According to MACE-MPA-0 (machine-learned potential), Pd$_2$BC$_2$ (space group I4/mmm, no. 139) (remark: without LO-TO splitting) has an ω$_{max}$(Γ) of 1330 1/cm.